We ran DD-RSH-CAM with spin-orbit coupling on tetragonal Ta₂Ca₃O₈ in I4₁/a and found that its calculated DD-RSH-CAM Eg(min. direct) − Eg(fundamental) is 0.06 eV.